HISS+SOC gives the (100) surface of KGeNO (space group Pca21) (11.5 Å film) a theoretical band gap E<sub>g</sub> of 4.41 eV.
HSE06@PBE predicts that Mg<sub>2</sub>ZnCd<sub>2</sub>O<sub>5</sub> (space group Cm) has a theoretical band gap E<sub>g</sub> of 2.38 eV.
HSE06 hybrid DFT gives a (001)-oriented surface of Y<sub>3</sub>PSb<sub>2</sub> (space group I4/mmm) (film 8.9 angstroms in thickness) a theoretical band gap E<sub>g</sub> of 0.00 eV.
HSE06 hybrid DFT gives a (110)-oriented surface of Hf<sub>2</sub>Zr<sub>2</sub>TiN<sub>5</sub> (space group I4mm) (film 4.5 angstroms in thickness) a theoretical band gap E<sub>g</sub> of 0.00 eV.
r2SCAN meta-GGA predicts that D03 Fe<sub>3</sub>Ni has a theoretical band gap E<sub>g</sub> of 0.00 eV.
HSE06 hybrid DFT predicts that Ba<sub>3</sub>SrIr<sub>2</sub>O<sub>9</sub> (space group P-3m1) has a theoretical band gap E<sub>g</sub> of 0.00 eV.
sX-LDA predicts that Sr<sub>2</sub>CdO<sub>3</sub> (space group P-3m1) has a theoretical band gap E<sub>g</sub> of 3.43 eV.
HSE06 hybrid DFT gives Ag<sub>4</sub>TiTe<sub>4</sub> (space group I-42m) a theoretical band gap E<sub>g</sub> of 1.61 eV.
HISS+SOC gives the (11-20) surface plane of ScTlGeBr6 (space group P312) (7.0 Å film) a theoretical band gap E<sub>g</sub> of 4.24 eV.
HSE06 hybrid DFT gives NaAg2PS4 (space group I-42m) a theoretical band gap E<sub>g</sub> of 2.81 eV.
DFT-LDA gives a 2D form of W<sub>2</sub>S<sub>3</sub>Te (space group P2/m) (3 monolayers) a theoretical band gap E<sub>g</sub> of 0.84 eV.
HSE06 hybrid DFT gives Mg<sub>3</sub>NiO<sub>4</sub> (space group Cmmm) a theoretical band gap E<sub>g</sub> of 4.95 eV.